Computed values

Compound	System	Method	Remark	Segregation energy from a substitutional site in bulk Cu (negative if bound) [eV]
Al at the Σ13 (510)[001] symmetric tilt grain boundary in fcc Cu	substituted for Cu where the boundary is most open, one solute atom per 0.98 nm² of grain boundary	r²SCAN	this method missed its lab check	-0.18